DFT results

When the (010) surface of Ti2HfCN2 (Immm) (6.7 Å film) is calculated with DFT (PBE), the DOS within ~0.2 eV of EF is 0.300 states/eV per atom. When ordered Hf0.5Zr0.5C (P4/mmm) is calculated with DFT-LDA, the DOS within ~0.2 eV of EF is 0.144 states/eV per atom. We ran DFT (PBEsol) on the (10-10) surface plane of TaTiC2 (R-3m) (slab thickness = 4.5 Å) and found that its DOS within ~0.2 eV of EF is 0.708 states/eV per atom. When a (010)-oriented film of TiGeSi (~9 Å thick, indexed on the ordered crystal's axes, outermost Ge replaced by V) is calculated with DFT (PBEsol), the DOS within ~0.2 eV of EF is 0.779 states/eV per atom, the spin polarization around the Fermi energy is -8.24 % and the largest on-site spin moment is 0.920 μB. When the (100) surface plane of orthorhombic nickel monosilicide (Pnma) (slab thickness = 5.2 Å) is calculated with DFT (PBE), the DOS within ~0.2 eV of EF is 0.731 states/eV per atom. When the (100) surface of Ti2Ni2In (P42/mnm) (13.7 Å film) is calculated with DFT (r2SCAN), the DOS within ~0.2 eV of EF is 0.839 states/eV per atom. When copper (Cu) (Fm-3m) is calculated with DFT (PBEsol), the DOS within ~0.2 eV of EF is 0.298 states/eV per atom and the Fermi-surface average of vF is 10.87 10⁵ m/s. When GaInNAs (P3m1) is calculated with DFT (PBE), the DOS within ~0.2 eV of EF is 0.303 states/eV per atom. When the (0001) surface of hcp La (P63/mmc) (9.1 Å film) is calculated with DFT (PBE) (remark: doubtful: the average over energy may be far from the value at the Fermi level itself, and can even change the other way), the DOS within ~0.2 eV of EF is 2.493 states/eV per atom. We ran DFT (PBE) on the (10-10) surface of InSn (P63/mmc) (4.0 Å film) (remark: doubtful) and found that its DOS within ~0.2 eV of EF is 0.720 states/eV per atom. When the (010) surface plane of PdTiSi2 (Pmn21) (slab thickness = 11.4 Å) is calculated with PBE+rVV10L, the DOS within ~0.2 eV of EF is 0.582 states/eV per atom. We ran DFT (PBE) on a (10-10)-oriented film of Sn2CdAu (~12 Å thick, indexed on the ordered crystal's axes, outermost Sn replaced by Si) (remark: doubtful) and found that its DOS within ~0.2 eV of EF is 0.395 states/eV per atom. We ran DFT-LDA on the (100) surface plane of NiZrSi2 (Pmn21) (slab thickness = 5.8 Å) and found that its DOS within ~0.2 eV of EF is 0.624 states/eV per atom. When the (001) surface plane of Ta2TiSi6 (C222) (slab thickness = 19.8 Å) is calculated with WC, the DOS within ~0.2 eV of EF is 0.501 states/eV per atom. We ran DFT (PBE) on the (11-20) surface of AlB2-type MgB2 (P6/mmm) (4.6 Å film) and found that its DOS within ~0.2 eV of EF is 0.481 states/eV per atom. We ran DFT (PBEsol) on the (100) surface plane of ordered Si1.5Ge0.5C (I-4m2) (slab thickness = 9.8 Å) (remark: doubtful: the k-mesh, or the interpolation on it, may be too coarse) and found that its DOS within ~0.2 eV of EF is 0.124 states/eV per atom.